Calculated properties

## Sc₄Bi₂O (I4/mmm, tetragonal), (101) facet, outermost layer Sc, subsurface ScO
r2SCAN meta-GGA results
workfunction: 3.3 eV

## TiFeCoGa (F4̄3m, cubic), (100) facet, outermost layer FeCo, subsurface TiGa
r2SCAN meta-GGA results
workfunction: 4.0 eV

## ScMgPt₂Ga₄ (Amm2, orthorhombic), (102) facet, outermost layer a half-occupied layer of Mg, subsurface Ga
r2SCAN meta-GGA results
workfunction: 4.2 eV

## Zr₄NiN₂ (Cmcm, orthorhombic), (001) facet, outermost layer Zr, subsurface N
r2SCAN meta-GGA results
workfunction: 3.3 eV

## MnIr8 (I4/mmm), (100) surface, ending in MnIr2 over 3 Ir
r2SCAN meta-GGA results
workfunction: 4.5 eV

## PrV₂Al₂₀ (Fd3̄m, cubic), (111) facet, outermost layer 3 Al, subsurface VAl₃
r2SCAN meta-GGA results
workfunction: 4.3 eV

## Nb₉WO₂₅ (C2, monoclinic), (001) facet, outermost layer a half-occupied layer of O, subsurface Nb, O, a half-occupied layer of O and Nb
r2SCAN+U results
workfunction: 3.3 eV

## Ag₂AuSiS₄ (I4̄2m, tetragonal), (110) facet, outermost layer AuSiS₂, subsurface S
r2SCAN meta-GGA results
workfunction: 5.8 eV

## SrPdGe₃ (I4mm, tetragonal), (001) facet, outermost layer Sr, subsurface Ge
r2SCAN meta-GGA results
workfunction: 2.3 eV

## Tb₅S₇ (C2/m, monoclinic), (001) facet, outermost layer S, subsurface Tb
r2SCAN meta-GGA results
workfunction: 3.6 eV

## MnAu (P4/mmm, tetragonal), (001) facet, outermost layer Au, subsurface Mn
r2SCAN meta-GGA results
workfunction: 4.8 eV

## CuSn2Sb3 (Cc), (001) surface, ending in Cu over 2 Sn
r2SCAN+rVV10 results
workfunction: 4.8 eV

## Ta3GeN (Cmcm), (100) surface, ending in Ta3GeN over Ta3GeN
r2SCAN meta-GGA results
workfunction: 4.0 eV

## Co₇Ga (Fm3̄m, cubic), (111) facet, outermost layer 4 Co, subsurface Co₃Ga
r2SCAN meta-GGA results
workfunction: 5.2 eV

## TbNiGa (Pnma, orthorhombic), (100) facet, outermost layer Tb, subsurface Ga
r2SCAN meta-GGA results
workfunction: 2.7 eV

## HfZr₄TiSi₄ (P4/m, tetragonal), (110) facet, outermost layer a half-occupied layer of Si, subsurface Zr₂Si₂
r2SCAN meta-GGA results
workfunction: 4.5 eV

## La₈GeSe₃S₄ (R3̄m, rhombohedral), (011̄2) facet, outermost layer La₄Se₂S₂, subsurface La₄GeSeS₂
r2SCAN+rVV10 results
workfunction: 2.2 eV

## Dy₂Al₃Si₂ (C2/m, monoclinic), (010) facet, outermost layer Dy₂Al₃Si₂, subsurface Dy₂Al₃Si₂
r2SCAN meta-GGA results
workfunction: 3.9 eV

## Sc2Cr3Si4 (P41212), (001) surface, ending in Sc over Si
r2SCAN meta-GGA results
workfunction: 3.8 eV

## HfNi₂Pt (P4/mmm, tetragonal), (001) facet, outermost layer HfPt, subsurface 2 Ni
r2SCAN meta-GGA results
workfunction: 4.4 eV

## YFe4Si (Cmmm), (001) surface, ending in Fe2Si over YFe2
r2SCAN meta-GGA results
workfunction: 4.4 eV

## A15 V₃Ir (Pm3̄n, cubic), (110) facet, outermost layer V, subsurface Ir
r2SCAN meta-GGA results
workfunction: 4.0 eV

## SrMg4Pd (Pmma), (100) surface, ending in Mg over Mg and SrMgPd
r2SCAN meta-GGA results
workfunction: 3.3 eV

## Tb2Mo3Si4 (P21/c), (001) surface, ending in half a plane of Mo over Tb
r2SCAN meta-GGA results
workfunction: 3.4 eV